Crystal  Space group  Theory  Result
TlGa25SbAs25  R3  r2SCAN  high-frequency dielectric constant ε∞ used in the polaron model 12.24; zero-frequency permittivity ε(0) used in polaron modelling 14.4; mean longitudinal optical phonon energy ħω_LO 32 meV
Tl2VO8As  Amm2, no. 38  perturbation theory for the dielectric response (r2SCAN)  high-frequency dielectric constant ε∞ used in the polaron model 4.35